Calculated properties

C22H18Br2N2O8 (space group C2/m) / r2SCAN+rVV10 / E$_{form}$: -0.35 eV per atom
Ca$_{2}$RhSn$_{2}$ (space group No. 12) / r²SCAN / E$_{form}$: -0.74 eV per atom
RbZrVF$_{7}$ (space group No. 63) / r2SCAN+U / closest Zr–F contact distance: 2.03 angstrom / closest V–F contact distance: 2.05 angstrom / closest Rb–F contact distance: 2.87 angstrom
MgH$_{2}$P$_{2}$O$_{6}$·4H$_{2}$O (space group No. 2) / r2SCAN+rVV10 / elastic tensor component C$_{11}$: 81.8 GPa / elastic tensor component C$_{12}$: 20.1 GPa / elastic tensor component C$_{13}$: 33.0 GPa / elastic tensor component C$_{22}$: 44.9 GPa / elastic tensor component C$_{23}$: 44.8 GPa / elastic tensor component C$_{33}$: 97.7 GPa